Calculated properties

crystal & symmetry & case & theory & remark & result \\
\hline
tetragonal Pr$_{2}$Fe$_{3}$CoGe$_{4}$ & P$\bar{4}$m2, #115 & bands: pbesol & PBEsol+Gutzwiller & 4f moments left out & mass enhancement by the Gutzwiller approximation 1.24; electronic heat capacity coefficient γ by the Gutzwiller approximation, per formula unit 33.6 mJ/(mol K²); root-mean-square local moment along one axis by the Gutzwiller approximation, on the most magnetic site 1.827 μB \\
L12 Fe3Pt & Pm-3m & - & r²SCAN+Gutzwiller & - & mass enhancement by the Gutzwiller approximation 1.32 \\
cubic Nb$_{6}$PdPt & Pm$\bar{3}$, #200 & - & r²SCAN+Gutzwiller & - & mass enhancement by the Gutzwiller approximation 1.04; root-mean-square local moment along one axis by the Gutzwiller approximation, on the most magnetic site 1.694 μB \\
cubic CrGa$_{4}$ & Im$\bar{3}$m, #229 & - & PBEsol+Gutzwiller & - & mass enhancement by the Gutzwiller approximation 1.11; electronic heat capacity coefficient γ by the Gutzwiller approximation, per formula unit 0.7 mJ/(mol K²); root-mean-square local moment along one axis by the Gutzwiller approximation, on the most magnetic site 1.83 μB \\